DFT results

| Compound | System | Method | Remark | XPS chemical shift of Ta 4f7/2 from the substrate component [eV] |
|---|---|---|---|---|
| bare θ-TaN(0001), ending in Ta | surface Ta atom (bonded to 3 N, and to 2 O of the adsorbate; level with the adsorbate-free surface's top heavy atom; one of 3 alike) beside reacted RuO4 (split into Ru (on Ta) and 4 × O (on Ta)), coverage 1.12 per nm² | PBEsol ΔSCF on r2SCAN+rVV10 geometries | its lab check passed, but had no case like this; the surface is metastable, as it has a lower form; other products may be lower | -0.15 |